At the rVV10 level, vanadium ditelluride in P-3m1, No. 164 shows a unit-cell parameter a of 3.754 Å and a unit cell dimension c of 6.525 Å. In the lab, VTe2 (P-3m1) shows a = 3.689, c = 6.405 Å (CdI2 type).